DFT results

When transition state 1 of the Si(OH)3-NHSi(OH)3 + HF2⁻ reaction in water (Si-N cleavage, silicon nitride cluster model) (3 further explicit waters, etchant at 1 mol/L, associative path; at this point: Si-F forms) is calculated with ωB97M-V/SMD//B3LYP-D4, the WBI of the Si–N bond to the leaving group is 0.54, the charge of the central Si in Knizia's intrinsic atomic orbital scheme is 1.90 e, the partial charge on the leaving nitrogen from intrinsic atomic orbital analysis is -1.00 e and the WBI(Si–F, forming) is 0.20. We ran r2SCAN+rVV10//rev-vdW-DF2 on CCCHCHCC(a) → CHCHCC(a) + C2(a) on the molybdenum (111) surface (remark: not checked against measurements) and found that its energy of reaction with all species adsorbed separately is -0.14 eV.